Calculated properties

An O atom (bonded to 1 Ga and 2 Zn; to 2 Ga and 1 Zn without the defect; 3.43 Å from the defect) at interstitial H (charge -1; as a hydroxyl; nearest metals Ga at 2.5 Å, In at 2.7 Å, In at 2.9 Å, In at 2.9 Å and Zn at 3.0 Å) in InGaZnO4 with an amorphous structure was studied in HSE06 on r²SCAN geometries (remark: such values missed their lab check; a learned potential made the glass; it may ionize in a larger cell; metals trap two of the electrons, and in HSE06 such forms are almost never as stable as charge +1; includes a lasting rearrangement of the glass), where its ¹⁷O quadrupole coupling C_Q (eQV_zz/h) equals 5.71 MHz.